| compound | case | functional | remark | ΔE‡ relative to the separated reactants [eV] | transition-state destabilization by the inhibitor (positive if raised), inhibited minus uninhibited surface at their respective best sites [eV] |
|---|---|---|---|---|---|
| bare tungsten(110) | reaction MoF6 → MoF5* + F* at a full inhibitor layer of butanal (bound by butanal → C4H7O* + ½ H2; 4.0 per nm²), A = 1.48 nm² per cell | r2SCAN+rVV10 | not checked against measurements; from a constrained structure, not a true saddle; the top may be a constrained point on the way into the layer | -0.95 | 2.29 |